Within optB88-vdW//rev-vdW-DF2, the reaction OH* → H* + O* on Si-terminated IrSi(011) (axes b < a < c) precovered with 15.3 Si per nm² (1.57 nm² cell) (remark: the same calculation in rev-vdW-DF2 missed its lab check on clean surfaces' barriers; the surface itself rearranges; the barrier may be too high, as the path starts above the reactants' lowest state; the layer is metastable) is found to have a reverse activation energy relative to the separately adsorbed products of 1.83 eV.

the SiH2Cl2* → SiH2Cl* + Cl* step on a CoSi(100) slab with Co/Si termination and 3.2 Me-amd per nm² already adsorbed (1.56 nm² cell, Me-amd: N,N'-dimethylacetamidinate) was studied in rev-vdW-DF2 (remark: this method missed its lab check on clean surfaces' barriers; the layer rearranges into a lower form than its reference; the layer has a lower arrangement that the search missed), where its reverse activation energy relative to the separately adsorbed products equals 1.24 eV.

the reaction HCOOH* → HCO* + OH* on Mo(321) precovered with 2.4 (Cp) per nm² (1.67 nm² cell) was studied in rev-vdW-DF2 (remark: this method missed its lab check on clean surfaces' barriers; the layer rearranges into a lower form than its reference; the layer has a lower arrangement that the search missed), where its reverse activation energy relative to the separately adsorbed products equals 1.74 eV.

Within optB88-vdW//rev-vdW-DF2, the reaction H2* → 2 H* on Ru/Si-terminated CsCl-type RuSi(110) precovered with 14.4 Si per nm² (in-plane cell area 0.97 nm²) (remark: the same calculation in rev-vdW-DF2 missed its lab check on clean surfaces' barriers; the surface itself rearranges) is found to have a reverse activation energy relative to the separately adsorbed products of 1.47 eV.

Within optB88-vdW//rev-vdW-DF2, the reaction Si2H6* + F* → SiH3SiH2* + HF* on Si-terminated PtSi(011) (axes b < a < c) precovered with 5.1 F per nm² (1.58 nm² cell) (remark: the same calculation in rev-vdW-DF2 missed its lab check on clean surfaces' barriers; the surface itself rearranges; only an estimate, as no saddle converged) is found to have a reverse activation energy relative to the separately adsorbed products of 1.18 eV.

Within RPBE//rev-vdW-DF2, the reaction W(CH3)* → W* + CH3* on Si-terminated tetragonal WSi2(112) precovered with 4.8 CH per nm² (1.24 nm² cell) (remark: the layer rearranges into a higher form than its reference, and a lower one may exist; the surface itself rearranges; only an estimate, as no saddle converged) is found to have a reverse activation energy relative to the separately adsorbed products of 1.79 eV.

the SiH2I2* → SiHI2* + H* step on a NiSi(111) slab with Ni/Si termination and 1.9 Me-amd per nm² already adsorbed (1.54 nm² cell, Me-amd: N,N'-dimethylacetamidinate) was studied in rev-vdW-DF2 (remark: this method missed its lab check on clean surfaces' barriers; the layer rearranges into a higher form than its reference, and a lower one may exist; the search may have missed a lower arrangement of the layer; getting through the layer probably has a higher barrier; only an estimate, as no saddle converged), where its reverse activation energy relative to the separately adsorbed products equals 1.44 eV and its energy of the activated complex relative to the reactant in the gas phase equals -0.47 eV.

Within RPBE//rev-vdW-DF2, the reaction CH3OH* → CH3* + OH* on Ru(10-15) precovered with 2.4 Me-amd per nm² (1.69 nm² cell, Me-amd: N,N'-dimethylacetamidinate) is found to have a reverse activation energy relative to the separately adsorbed products of 1.86 eV and an energy of the activated complex relative to the reactant in the gas phase of 1.60 eV.

HCHO* dissociation to CH2* + O* on PF3/Ir(111) with 2.9 PF3 species/nm² (in-plane cell area 1.03 nm²) was studied in r2SCAN+rVV10//rev-vdW-DF2 (remark: the same calculation in rev-vdW-DF2 missed its lab check on clean surfaces' barriers; an adsorbed state may be short-lived), where its reverse activation energy relative to the separately adsorbed products equals 1.22 eV.

the dissociation of adsorbed SiHCl3 into adsorbed SiCl3 and H on the F-covered, Si-terminated Mo3Si(110) surface (14.8 F nm⁻²) (in-plane cell area 1.35 nm²) was studied in RPBE//rev-vdW-DF2 (remark: the surface itself rearranges; the layer rearranges into a higher form than its reference, and a lower one may exist; the layer rearranges into a lower form than its reference; the layer has a lower arrangement that the search missed; counts from the reactant's rearranged layer; the top may be too high, as its layer is in a higher form than the reactant's; may include a further rebuilding of the surface; the barrier may be too low, as DFT didn't follow the whole path), where its reverse activation energy relative to the separately adsorbed products equals 1.36 eV.

Within rev-vdW-DF2, SiH3CH3_ad → CH3_ad + SiH3_ad on Co-precovered CoSi2(111) (Si-term., 5.4 Co_ad/nm²) (in-plane cell area 1.12 nm²) (remark: this method missed its lab check on clean surfaces' barriers; the program warned about an electronic state; only an estimate, as no saddle converged) is found to have a reverse activation energy relative to the separately adsorbed products of 1.18 eV.

Within rev-vdW-DF2, the reaction Si3H8* → SiH3SiHSiH3* + H* on Ni-terminated δ-Ni2Si(100) (axes b < a < c) precovered with 5.7 CO per nm² (1.05 nm² cell) (remark: this method missed its lab check on clean surfaces' barriers; the layer rearranges into a higher form than its reference, and a lower one may exist; an adsorbate has partly split) is found to have a reverse activation energy relative to the separately adsorbed products of 0.93 eV.

Within rev-vdW-DF2, the NbSi2(10-12) surface reaction SiH2Cl2* → SiH2Cl* + Cl* (Si-terminated slab, 13.7 at./nm² of preadsorbed Si) (in-plane cell area 1.53 nm²) (remark: this method missed its lab check on clean surfaces' barriers; the surface itself rearranges; the layer has a lower arrangement that the search missed) is found to have a reverse activation energy relative to the separately adsorbed products of 1.55 eV.

Within optB88-vdW//rev-vdW-DF2, the reaction AlH(CH3)2* → Al(CH3)2* + H* on Al-terminated θ-CuAl2(001) precovered with 6.8 I per nm² (1.46 nm² cell) (remark: the same calculation in rev-vdW-DF2 missed its lab check on clean surfaces' barriers; the surface itself rearranges; the layer rearranges into a higher form than its reference, and a lower one may exist) is found to have a reverse activation energy relative to the separately adsorbed products of 1.07 eV.